DFT results

Calculations on BaMgMnF₇ (P2₁/c, monoclinic) with r2SCAN+U shifted to the HSE06 gap yield a refractive index at 589 nm in a direction 18° from the a axis of 1.50, an index of refraction for b-polarized light (589 nm) of 1.54 and a RI at 589 nm (22° from the c axis) of 1.57.